Calculations on the fragmentation of gaseous GeCl3(OSiH3)⁺ to GeCl2(OSiH3)⁺ and a neutral Cl atom with ωB97M-V//ωB97X-D3(BJ) (remark: not checked against measurements; the ion is at best metastable) yield a ΔE_diss(0 K) of 1.46 eV. Calculations on the gas-phase dissociation NbCl5(OH2)⁺ → NbCl5 + H2O⁺ with ωB97M-V//ωB97X-D3(BJ) (remark: not checked against measurements) yield a ΔE_diss(0 K) of 3.39 eV. With ωB97M-V//ωB97X-D3(BJ), we obtain for the gas-phase dissociation CH2Br2⁺ (rearranged) → CHBr2 + H⁺ (remark: not checked against measurements) a ΔE_diss(0 K) of 7.51 eV. With ωB97M-V//ωB97X-D3(BJ), we obtain for the gas-phase dissociation Si(nPr)Cl3⁺ → SiCl3 + nPr⁺ (rearranged) (remark: not checked against measurements) a ΔE_diss(0 K) of 1.00 eV.